{"formula": "Ti4C3N", "sg": "R-3m", "case": "(01-18) surface", "xc": "the study of adsorption in HSE06 (starting from r2SCAN's structures)", "hydrogen adsorption energy calculated with the HSE06 hybrid functional [eV]": -0.33, "nitrogen adsorption energy calculated with the HSE06 hybrid functional [eV]": 0.19, "E_ads(H) − E_ads(N) (HSE06) [eV]": -0.52}
{"formula": "(01-18)-oriented Sc3AlN4 surface", "sg": "R-3m, no. 166", "case": "slab: large", "xc": "the study of adsorption in HSE06 (starting from r2SCAN's structures)", "remark": "at this coverage", "hydrogen adsorption energy calculated with the HSE06 hybrid functional [eV]": 0.08}
{"formula": "Nd8V7SiO32", "sg": "I222", "case": "(120) surface", "xc": "the study of adsorption in HSE06 (starting from r2SCAN's structures)", "hydrogen adsorption energy calculated with the HSE06 hybrid functional [eV]": -3.07}
{"formula": "(10-1)-oriented Nb5SbSe3 surface", "sg": "Cm, no. 8", "xc": "the study of adsorption in HSE06 (starting from r2SCAN+rVV10's structures)", "remark": "on one of two sides that nearly tie", "hydrogen adsorption energy calculated with the HSE06 hybrid functional [eV]": -0.06}
{"formula": "(10-11)-oriented Pt4GeAs7 surface", "sg": "R3, no. 146", "xc": "the study of adsorption in HSE06 (starting from r2SCAN's structures)", "remark": "on one of two sides that nearly tie", "hydrogen adsorption energy calculated with the HSE06 hybrid functional [eV]": -0.51, "sulfur adsorption energy calculated with the HSE06 hybrid functional [eV]": 0.00, "E_ads(H) − E_ads(S) (HSE06) [eV]": -0.51}
{"formula": "(010)-oriented Cu5Au3Te surface", "sg": "Cmcm, no. 63", "xc": "the study of adsorption in HSE06 (starting from r2SCAN's structures)", "hydrogen adsorption energy calculated with the HSE06 hybrid functional [eV]": 0.31, "CO adsorption energy (HSE06) [eV]": -0.01, "HSE06 adsorption energy of H relative to that of CO [eV]": 0.32}
{"formula": "(100)-oriented Ge11Si6 surface", "sg": "Imm2, no. 44", "xc": "the study of adsorption in HSE06 (starting from r2SCAN's structures)", "remark": "at this coverage", "hydrogen adsorption energy calculated with the HSE06 hybrid functional [eV]": -0.03}
{"formula": "(10-10)-oriented W3Re2C4 surface", "sg": "P63/mmc, no. 194", "xc": "the study of adsorption in HSE06 (starting from r2SCAN's structures)", "hydrogen adsorption energy calculated with the HSE06 hybrid functional [eV]": -1.30, "chlorine adsorption energy calculated with the HSE06 hybrid functional [eV]": -2.11, "E_ads(H) − E_ads(Cl) (HSE06) [eV]": 0.81}
{"formula": "(001)-oriented Hf3NbSi4As4 surface", "sg": "C2/m, no. 12", "xc": "the study of adsorption in HSE06 (starting from r2SCAN's structures)", "hydrogen adsorption energy calculated with the HSE06 hybrid functional [eV]": -0.44, "OH adsorption energy (HSE06) [eV]": 0.22, "HSE06 adsorption energy of H relative to that of OH [eV]": -0.66}
{"formula": "(312)-oriented MgMo5Zn4Al10 surface", "sg": "I4/m, no. 87", "xc": "the study of adsorption in HSE06 (starting from r2SCAN's structures)", "hydrogen adsorption energy calculated with the HSE06 hybrid functional [eV]": -0.83, "nitrogen adsorption energy calculated with the HSE06 hybrid functional [eV]": -1.75, "E_ads(H) − E_ads(N) (HSE06) [eV]": 0.92}
{"formula": "Mg2NiZn3", "sg": "R-3m", "case": "(10-11) surface", "xc": "the study of adsorption in HSE06 (starting from r2SCAN's structures)", "hydrogen adsorption energy calculated with the HSE06 hybrid functional [eV]": -0.30}
{"formula": "(001)-oriented Ni5Sn12 surface", "sg": "P4/mmm, no. 123", "xc": "the study of adsorption in HSE06 (starting from r2SCAN's structures)", "hydrogen adsorption energy calculated with the HSE06 hybrid functional [eV]": 0.43}
{"formula": "(110)-oriented zinc blende aluminum monophosphide surface", "xc": "the study of adsorption in HSE06 (starting from r2SCAN's structures)", "remark": "at this coverage", "hydrogen adsorption energy calculated with the HSE06 hybrid functional [eV]": 0.61}
{"formula": "(0001)-oriented Ba5Nb3O13 surface", "sg": "P63/m, no. 176", "xc": "the study of adsorption in HSE06 (starting from r2SCAN's structures)", "hydrogen adsorption energy calculated with the HSE06 hybrid functional [eV]": -2.75}
{"formula": "YTh2CN2", "sg": "P-3m1", "case": "(01-12) surface", "xc": "the study of adsorption in HSE06 (starting from r2SCAN's structures)", "hydrogen adsorption energy calculated with the HSE06 hybrid functional [eV]": -0.58, "nitrogen adsorption energy calculated with the HSE06 hybrid functional [eV]": -1.62, "E_ads(H) − E_ads(N) (HSE06) [eV]": 1.04}
{"formula": "(110)-oriented silver sesquioxide surface", "sg": "Fdd2, no. 43", "xc": "the study of adsorption in HSE06 (starting from r2SCAN's structures)", "hydrogen adsorption energy calculated with the HSE06 hybrid functional [eV]": -3.40}
{"formula": "NiP", "sg": "Cmcm", "case": "(130) surface", "xc": "the study of adsorption in HSE06 (starting from r2SCAN's structures)", "hydrogen adsorption energy calculated with the HSE06 hybrid functional [eV]": -0.61, "sulfur adsorption energy calculated with the HSE06 hybrid functional [eV]": -0.28, "E_ads(H) − E_ads(S) (HSE06) [eV]": -0.32}
{"formula": "(001)-oriented Ta3Ru12Ga10Ge surface", "sg": "Amm2, no. 38", "xc": "the study of adsorption in HSE06 (starting from r2SCAN's structures)", "hydrogen adsorption energy calculated with the HSE06 hybrid functional [eV]": -0.57}
{"formula": "LiCuZn4", "sg": "Amm2", "case": "(001) surface", "xc": "the study of adsorption in HSE06 (starting from r2SCAN's structures)", "hydrogen adsorption energy calculated with the HSE06 hybrid functional [eV]": -0.16, "CO adsorption energy (HSE06) [eV]": -0.53, "HSE06 adsorption energy of H relative to that of CO [eV]": 0.37}